Computed values

α-Al₂O₃ [R3̄c], C substituting for Al neighboring N substituting for O, charge +1, spin 1/2, about C1 symmetry, nucleus: O with 1 C at 1.31 Å and 2 Al at 2.02 to 2.21 Å, 2.3 Å from the atom with the most spin | DFT-HSE06 (remark: this charge is never the stable one) | isotropic ¹⁷O hyperfine coupling a -3.49 MHz | axial ¹⁷O hyperfine coupling b (A∥ = a + 2b) -7.16 MHz | quadrupole coupling eQVzz/h of ¹⁷O -8.45 MHz | field-gradient asymmetry η 0.56 | net spin on the atom (in its Voronoi cell) 0.037 electrons | net s spin on the atom (in its PAW sphere) 0.001 electrons
C₂H₄* → 2 CH₂* on Si/Ti-terminated Ti₅Si₃(0001) | rev-vdW-DF2 (remark: the program warned about an electronic state) | C-C distance in the transition state (breaking bond) 2.28 Å | magnitude of the transition state's imaginary frequency (rigid slab) 391 cm-1 | net Bader charge on the adsorbate in the transition state -1.54 e | zero-point correction to the forward barrier -0.11 eV
elementary step CH₃N* → CH₃* + N* at the Al/Rh-terminated (110) surface of RhAl | harmonic transition-state theory on rev-vdW-DF2 (remark: this method missed its lab check on barriers) | log10 of the forward rate constant in s⁻¹ (200 °C) -7.0 | log10 of the forward rate constant in s⁻¹ (300 °C) -3.5 | log10 of the forward rate constant in s⁻¹ (400 °C) -1.1 | log10 of the backward rate constant in s⁻¹ (300 °C, per site at unit coverages) 2.1
amorphous InGaZnO₄ cooled from the melt at 270 K/ps, O atom (bonded to 3 In and 1 Ga at 1.93 to 2.31 Å), no defects, quench #8 | r2SCAN with semicore states (remark: such values missed their lab check; a learned potential made the glass) | quadrupole coupling C_Q of ¹⁷O -2.67 MHz
4H-SiC [P6₃mc], B substituting for Si neighboring a H interstitial defect, 4H polytype, charge -1, spin 1/2, on the hexagonal site of Si, about C3v symmetry, nucleus: Si with 4 C at 1.87 to 1.91 Å, 2.55 Å from the atom with the most spin, mean of 3 alike | DFT-HSE06 (remark: the isotropic part lacks core polarization) | isotropic ²⁹Si hyperfine coupling a -26.7 MHz | axial ²⁹Si hyperfine coupling b (A∥ = a + 2b) -1.93 MHz
SiO₂(101) surface (α-cristobalite) bearing 4.9 OH/nm² as single silanols, reaction O-Hf(NEt2)3* → O-Hf(NHEt)(NEt2)2* + CH2=CH2 (alkene elimination; following O-H* + Hf(NEt2)4 → O-Hf(NEt2)3* + HNEt2; the grafted Hf is bonded to one O and one OH of the surface), 1.63 nm² simulation cell | rev-vdW-DF2//r2SCAN+rVV10 (remark: not checked against measurements) | reaction energy (to the separated products) 1.14 eV | reaction energy (to the separated products, at the best site found) 0.77 eV | reaction energy (to the adsorbed products, before desorption) 0.81 eV | desorption energy of the gaseous product 0.33 eV
MoI₄ on the Mo/Si-terminated (110) surface of tetragonal MoSi₂ | rev-vdW-DF2 (remark: this method missed its lab check on binding energies) | harmonic free energy of adsorption at 10 Pa (200 °C) -4.54 eV | harmonic free energy of adsorption at 10 Pa (300 °C) -4.24 eV | harmonic free energy of adsorption at 10 Pa (400 °C) -3.93 eV
gas-phase dissociative electron attachment e⁻ + InCl2(dmp) → InCl2 + dmp⁻, dmp: 3-dimethylaminopropyl | r2SCAN-D4//ωB97X-D3(BJ) (remark: not checked against measurements) | thermochemical threshold energy at 0 K 3.37 eV
outward migration of oxygen at Ir(111), 3 O* per cell, areal density 5.2 nm⁻², weakest-binding O emerging from its minimum-energy site ≤ 2.15 Å deep to its minimum-energy surface site, other O* staying adsorbed | BEEF-vdW + harmonic transition-state theory on rescaled rev-vdW-DF2 geometries and vibrations (remark: not checked against measurements; rough, as the saddle is mainly a motion of other atoms) | log10 of the rate constant in s⁻¹ (200 °C) 10.9 | log10 of the rate constant in s⁻¹ (300 °C) 11.3 | log10 of the rate constant in s⁻¹ (400 °C) 11.6
clean Ru(0001) surface, bis(cyclopentadienyl)ruthenium adsorbed on a full inhibitor layer of aniline (bound by aniline → C6H6N* + ½ H2; 1.9 per nm²), less one molecule per cell,, 1.57 nm² slab cell, gas phase at 10 Pa | transition-state theory on r2SCAN+rVV10 (remark: not checked against measurements; with estimated vibrations) | log10 of the equilibrium fractional coverage by the intact molecule, ignoring reactions (250 °C) 0.0
dissociative electron attachment to gas-phase HNSi yielding Si⁻ and NH, parent molecule: iminosilylene | r2SCAN-D4//ωB97X-D3(BJ) (remark: not checked against measurements) | thermochemical threshold energy at 0 K 4.79 eV
breakdown of Mo(CH₂CHCH₂)(CO)₂ already adsorbed on molybdenum (110) into Mo(CO)₂* and CH₂CHCH₂* | rev-vdW-DF2 (remark: this method missed its lab check; the barrier may be too low, as DFT didn't follow the whole path) | activation barrier from the adsorbed reactant 0.66 eV
amorphous ternary oxide containing indium and zinc in a mole ratio of 1 to 3, O atom (bonded to 2 In and 2 Zn; 2.63 Å from the defect) at an O vacancy holding one H (charge +1; as H on metal; the missing O was bonded to 1 In and 3 Zn; nearest metals Zn at 1.9 Å, In at 2.1 Å, Zn at 2.3 Å, Zn at 2.8 Å and Zn at 3.2 Å) | DFT-r2SCAN (remark: not checked against measurements; a learned potential made the glass; without the cell's charged background, about 0.2 eV higher per unit of positive charge; with the core hole its sign may differ) | initial-state O 1s binding-energy shift (relative to its element's mean in the defect-free film) -0.01 eV | initial-state O 1s binding-energy shift (relative to the same atom without the defect) -0.07 eV
fragmentation Ta(NH)F(a) → TaF(a) + NH(a) on (101̄1)-oriented ε-TaN with nitrogen termination | harmonic transition-state theory on optB88-vdW//rev-vdW-DF2 (remark: the same calculation in rev-vdW-DF2 missed its lab check on barriers; the saddle has no imaginary mode on a rigid slab) | log10 of the forward rate constant in s⁻¹ (200 °C) 4.8 | log10 of the forward rate constant in s⁻¹ (300 °C) 6.1 | log10 of the forward rate constant in s⁻¹ (400 °C) 7.1 | log10 of the backward rate constant in s⁻¹ (300 °C, per site at unit coverages) 7.9
gaseous GeBr2⁻, doublet, anion of: dibromogermylene | ωB97X-D3(BJ) | Ge-Br distance (center to ligand) 2.466 Å | Br-Ge-Br angle 98 degrees
a random bcc W0.5Ta0.5 alloy | DFT-r2SCAN | lattice constant a 3.228 Å | mean Ta-Ta bond length 2.824 Å | mean Ta-W bond length 2.796 Å | mean W-W bond length 2.769 Å
amorphous multicomponent oxide with In, Ga and Zn cations in a mole ratio of 1:1:4, O atom (bonded to 1 In, 1 Ga and 2 Zn; 3.01 Å from the defect) at an O vacancy (charge 0; the missing O was bonded to 1 In, 1 Ga and 1 Zn; nearest metals Ga at 1.4 Å, In at 1.8 Å, Zn at 2.5 Å, In at 3.5 Å and In at 3.5 Å) | LAK on r2SCAN geometries (remark: such values missed their lab check; a learned potential made the glass) | quadrupole coupling C_Q of ¹⁷O 1.95 MHz
rocksalt AlN co-doped with 8.33% Hf on the cation sublattice and 8.33% C on the anion sublattice, 0 GPa, Al₄₄Hf₄C₄N₄₄ quasirandom supercell, single configuration | DFT-r2SCAN (remark: not checked against measurements) | lattice constant a 4.119 Å
a-WO₃ surface (4.1 OH nm⁻²) representing the native oxide of tungsten, reaction RuO4 → RuO4 (which only trades O with the surface, and is left with no bond to it), 1.46 nm² slab cell, gas phase at 10 Pa | transition-state theory on r2SCAN+rVV10 (remark: this method missed its lab check on sticking probabilities; a product has no bond to the surface, and might desorb; one patch of a glass that a learned potential made; the saddle covers only part of the step; the saddle may be that of another motion) | log10 of the reverse rate constant in s⁻¹ (250 °C) 1.3
gas-phase dissociation GaCl2(NMe2)⁻ → GaCl2 + NMe2⁻ | ωB97M-V//ωB97X-D3(BJ) (remark: not checked against measurements) | dissociation energy at 0 K 3.85 eV
In3 Pd5 [Pbam], r2SCAN-optimized geometry with lattice parameters c < a < b | r2SCAN + Boltzmann transport with a constant relaxation time (remark: this method missed its lab check on Hall coefficients for a constant mean free path; the mean Hall coefficient's sign depends on the scattering that is assumed) | ordinary weak-field Hall coefficient at 295 K (negative if electron-like) (field along a) 0.143 ×10⁻¹⁰ m³/C | ordinary weak-field Hall coefficient at 295 K (negative if electron-like) (field along b) -0.612 ×10⁻¹⁰ m³/C | ordinary weak-field Hall coefficient at 295 K (negative if electron-like) (field along c) 0.832 ×10⁻¹⁰ m³/C | ordinary weak-field Hall coefficient at 295 K (negative if electron-like) (averaged over directions) 0.121 ×10⁻¹⁰ m³/C
4H-SiC (P63mc) with Sb on 2.78% of the C sites (1.3×10²¹ cm⁻³), periodic array of neutral dopants, site beside 4 Si (hexagonal), at the undoped r2SCAN lattice, site symmetry 3m, no spin-orbit coupling | LAK on r2SCAN geometries (remark: not checked against measurements) | calculated band gap of the undoped host 3.008 eV
a-Al₂O₃/a-SiO₂ stack, Si atom (bonded to 4 O at 1.55 to 1.76 Å; 2.3 Å from the defect's centre; 0.2 Å into the amorphous Al2O3 from the interface) at an O vacancy with added H (charge +3; 1.9 Å into the amorphous Al2O3 from the interface) in a stack | HSE06 ΔSCF (remark: atoms' shifts narrowly missed their lab check; one small model of the interface; includes a wider rearrangement of the stack; atoms move off their sites; the passivant doesn't stay bonded at the defect; the frozen core made Si's shifts 12% too large in test molecules; includes this model's interface dipole) | core-level Si 2p binding-energy shift (relative to the mean line inside the amorphous SiO2 without the defect) 1.53 eV
amorphous multicomponent oxide with In, Ga and Zn cations in a mole ratio of 4:2:3, O atom (neighbours Ga at 1.84 Å (which has 4 O), In at 2.10 Å (5 O), In at 2.13 Å (5 O)), pristine, quenched model 2, 1 eV broadening, energies calibrated against the measured ZnO peak | r2SCAN with a full core hole (remark: such values missed their lab check; a learned potential made the glass) | onset of the O K-edge absorption (where the cross-section reaches 0.25 Mb) 531.44 eV | centroid of the O K-edge absorption (over 528 to 548 eV) 538.64 eV | peak energy of the O K-edge absorption (1st of 2 peaks) 534.1 eV | peak energy of the O K-edge absorption (2nd of 2 peaks) 539.9 eV
gas-phase reaction Si(vinyl)4 → SiH(vinyl)3 + C2H2 | transition-state theory on ωB97M(2)//PBE0-D3(BJ) (remark: not checked against measurements) | log10 of the high-pressure rate constant in s⁻¹ (200 °C) -28.5 | log10 of the high-pressure rate constant in s⁻¹ (300 °C) -21.1 | log10 of the high-pressure rate constant in s⁻¹ (400 °C) -16.0
transition state of the gas-phase reaction MoOCl4 + SiH(OSiH3)3 → MoO(Si(OSiH3)3)Cl3 + HCl, singlet path; second reactant: a molecular model of a hydride; surface modeled: silica | ωB97X-V | magnitude of the imaginary frequency 877 cm-1 | Mo-H distance (additional bond between the two reactants) 1.91 Å | Mo-H Mayer bond order (additional bond between the two reactants) 0.24 | total Hirshfeld charge on the first reactant's atoms -0.05 e
Ta [Im3̄m], jump of one solute Mn atom into a neighboring Ta vacancy, hop length 2.86 Å, hop vector (0.5, 0.5, 0.5) in units of the lattice vectors a, b, c | RPBE + a wind-force scattering model (remark: the same calculation in r2SCAN missed its lab check; its sign is often wrong in transition metals) | electron-wind coefficient K, the wind's effective charge times the resistivity (negative if pushed along the electron flow) (current along the jump) 58 μΩ cm
gaseous CH2F, name: fluoromethyl radical | ωB97M-V without VV10//ωB97X-D3(BJ) (remark: not checked against measurements) | mean static electronic polarizability 2.47 Å³
clean Si(111)-2×2 with adatoms, reaction SiHCl3(g) → SiCl3* + H* (dissociative adsorption; SiCl3 goes to the Si rest atom and H to the Si adatom) at an adatom and the nearest rest atom (bare Si and bare Si), 1.54 nm² cell | r2SCAN+rVV10 | Si-Si distance at the transition state (a bond that the reaction forms) 2.49 Å | H-Si distance at the transition state (a bond that the reaction forms) 2.47 Å | Si-H distance at the transition state (a bond that the reaction breaks) 1.52 Å
In1 Pd1 Sr1 [Pnma], b is the shortest and c the longest lattice vector | DFT-r2SCAN | lattice constant a 7.635 Å | lattice constant b 4.554 Å | lattice constant c 8.593 Å
amorphous In-Ga-Zn oxide (In:Ga:Zn = 2:1:1), O atom (bonded to 3 Ga at 1.86 to 1.97 Å), defect-free, quenched sample 2 | DFT-r2SCAN (remark: such values missed their lab check; a learned potential made the glass) | quadrupole coupling C_Q of ¹⁷O 4.89 MHz | field-gradient asymmetry η 0.78
atomic fluorine adsorbed as a layer on Hf/N-terminated HfN(100), periodic surface cell of 1.03 square nanometres | optB88-vdW//rev-vdW-DF2 (remark: not checked against measurements; the surface itself rearranges; the program warned about an electronic state) | mean formation energy per adsorbate (13.6 per nm², against F2(g)) -4.70 eV | mean formation energy per adsorbate (15.6 per nm², against F2(g)) -4.60 eV